DFT results

At the the study of adsorption in HSE06 (starting from r2SCAN's structures) level, AgPSe(1 0 0) (space group Pnma) shows an adsorption energy of O by HSE06 of 0.78 eV, an adsorption energy of S by HSE06 of 0.59 eV and an adsorption energy of O less that of S by HSE06 of 0.19 eV.